Simulation summary

monoclinic NiPtPdAu in Cm, monoclinic by PW91 → calculated band gap 0.00 eV
zincblende CdO, (110) face, 10.8 Å thick layer by HSE06 → calculated band gap 1.50 eV [experiment: bulk CdO (Fm-3m): optical gap 2.5 eV]